Simulation summary

r2SCAN meta-GGA predicts that LaYSc2Pt4 (P4/mmm, no. 123) (remark: doubtful) has an energy of mixing from YScPt2 and LaScPt2 in the P4/mmm structure of 16.94 meV/atom.

r2SCAN meta-GGA gives La3YSc4Pt8 (I4/mmm, no. 139) (remark: doubtful) an energy of mixing from YScPt2 and LaScPt2 in the P4/mmm structure of 6.078 meV/atom.